{"compound": "hexagonal LaCoZn (10-10)", "space_group": "P-62m", "system": "film 18.2 angstroms in thickness", "method": "DFT-PBEsol", "density of states within about 0.2 eV of the Fermi level [states/eV per atom]": 0.651}
{"compound": "BaAg2Bi2", "space_group": "P4/nmm", "system": "(100) surface, 7.4 Å film", "method": "HSE12s", "density of states within about 0.2 eV of the Fermi level [states/eV per atom]": 0.430}
{"compound": "LiBa2RuO6", "space_group": "Fm-3m", "system": "(110) surface, 11.3 Å film", "method": "optB88-vdW", "density of states within about 0.2 eV of the Fermi level [states/eV per atom]": 0.531, "spin polarisation near the Fermi level [%]": 48.00, "largest spin moment on one atom [μB]": 0.584}
{"compound": "monoclinic LaAgCu (100)", "space_group": "C2/m", "system": "film 8.1 angstroms in thickness", "method": "hybrid DFT (HSE06)", "density of states within about 0.2 eV of the Fermi level [states/eV per atom]": 0.642}
{"compound": "Ca2YGa6", "system": "film with its surfaces parallel to the (10-10) planes, ~13 Å slab cut parallel to {11-20} of the hexagonal parent structure, with Cd occupying the outermost Ca sites", "method": "hybrid DFT (HSE06)", "density of states within about 0.2 eV of the Fermi level [states/eV per atom]": 0.424}
{"compound": "tetragonal Rh2AgGa2 (100)", "space_group": "P4/mbm", "system": "film 14.2 angstroms in thickness", "method": "DFT (LDA)", "density of states within about 0.2 eV of the Fermi level [states/eV per atom]": 0.428}
{"compound": "orthorhombic MgNi5P2 (010)", "space_group": "Immm", "system": "film 15.9 angstroms in thickness", "method": "BEEF-vdW", "density of states within about 0.2 eV of the Fermi level [states/eV per atom]": 0.588}
{"compound": "hexagonal Fe3As (0001)", "space_group": "P6_3/mmc", "system": "film 8.4 angstroms in thickness", "method": "HSE03", "density of states within about 0.2 eV of the Fermi level [states/eV per atom]": 0.332, "spin polarisation near the Fermi level [%]": -21.57, "largest spin moment on one atom [μB]": 3.242}
{"compound": "orthorhombic In2Sn5 (100)", "space_group": "Immm", "system": "film 6.7 angstroms in thickness", "method": "WC", "remark": "doubtful", "density of states within about 0.2 eV of the Fermi level [states/eV per atom]": 0.449}
{"compound": "monoclinic W3Al8 (100)", "space_group": "C2/m", "system": "film 4.5 angstroms in thickness", "method": "HSE03", "density of states within about 0.2 eV of the Fermi level [states/eV per atom]": 0.447}
{"compound": "orthorhombic VCo5", "space_group": "Cmmm", "method": "DFT-PBEsol", "remark": "doubtful", "density of states within about 0.2 eV of the Fermi level [states/eV per atom]": 1.153, "spin polarisation near the Fermi level [%]": -43.15, "largest spin moment on one atom [μB]": 1.319}
{"compound": "Y2IrNi", "space_group": "P21/m", "system": "(010) surface, 4.1 Å film", "method": "DFT (r2SCAN)", "remark": "doubtful", "density of states within about 0.2 eV of the Fermi level [states/eV per atom]": 0.795}